Calculations on the Au–InP(110) junction with 2 ML of MgS inserted at the interface with DFT-PBEsol yield a decimal logarithm of the density of states at the middle of the band gap of 13.20 per eV and cm² and an interfacial separation energy of 1.23 J/m2.

Calculations on the Ca–InP(110) junction with 3 ML of ZnSe inserted at the interface with DFT-PBEsol yield a decimal logarithm of the density of states at the middle of the band gap of 12.65 per eV and cm² and an interfacial separation energy of 0.917 J/m2.

With DFT-PBEsol, we obtain for the Pt/GaP(110) interface with an interlayer of 1 atomic layers of Si a decimal logarithm of the density of states at the middle of the band gap of 14.20 per eV and cm² and an interfacial separation energy of 1.60 J/m2.

With DFT-PBEsol, we obtain for La/GaP(110) a decimal logarithm of the density of states at the middle of the band gap of 14.32 per eV and cm² and an interfacial separation energy of 3.10 J/m2.

With DFT-PBEsol, we obtain for Au on 2-plane BeTe on GaP(110) a decimal logarithm of the density of states at the middle of the band gap of 13.50 per eV and cm² and an interfacial separation energy of 1.34 J/m2.

Calculations on Ag on H-terminated 2-atomic-layer Si on GaP(110) with DFT-PBEsol yield a decimal logarithm of the density of states at the middle of the band gap of 13.27 per eV and cm² and an interfacial separation energy of 0.292 J/m2.

With DFT-PBEsol, we obtain for the Ag–GaP(110) junction with 3 ML of ZnS inserted at the interface a decimal logarithm of the density of states at the middle of the band gap of 12.86 per eV and cm² and an interfacial separation energy of 1.25 J/m2.

Calculations on the Rh–GaP(110) junction with 3 ML of AlP inserted at the interface with DFT-PBEsol yield a decimal logarithm of the density of states at the middle of the band gap of 13.03 per eV and cm² and an interfacial separation energy of 2.18 J/m2.

Calculations on Si(110) covered with 3 atomic planes of MgS and topped with La with DFT-PBEsol yield a decimal logarithm of the density of states at the middle of the band gap of 12.95 per eV and cm² and an interfacial separation energy of 1.40 J/m2.

Calculations on the Ca/GaP(110) interface with an interlayer of 2 atomic layers of Si with DFT-PBEsol yield a decimal logarithm of the density of states at the middle of the band gap of 13.58 per eV and cm² and an interfacial separation energy of 2.96 J/m2.

Calculations on the Pd–InP(110) junction with 2 ML of MgS inserted at the interface with DFT-PBEsol yield a decimal logarithm of the density of states at the middle of the band gap of 13.39 per eV and cm².

Calculations on the Ca–InP(110) junction with 1 ML of MgS inserted at the interface with DFT-PBEsol yield a decimal logarithm of the density of states at the middle of the band gap of 14.01 per eV and cm² and an interfacial separation energy of 1.20 J/m2.

Calculations on Ca on 2-plane ZnS on GaP(110) with DFT-PBEsol yield a decimal logarithm of the density of states at the middle of the band gap of 13.20 per eV and cm² and an interfacial separation energy of 1.16 J/m2.